Simulation summary

* Ca₃Pt₄Zn (I4/mmm): r2SCAN+D3(BJ)-ATM volume 18.4 Å³ per atom
* AuAg (P6̄m2): EAM (force field) volume 16.8 Å³ per atom
* Ag₂B (Immm): r2SCAN-L volume 14.9 Å³ per atom
* RbKNaAs (F4̄3m): MACE-MPA-0 (machine-learned potential) volume 30.0 Å³ per atom
* CuHg₂AlSe₄ (I4̄): r²SCAN volume 25.2 Å³ per atom
* AuNiSb2 (P-3m1): SevenNet-0 (machine-learned potential) volume 21.0 Å³ per atom
* HfAuZn₂ (F4̄3m): GGA-PBEsol volume 16.4 Å³ per atom
* RbAsS2 (Cc): r²SCAN volume 32.3 Å³ per atom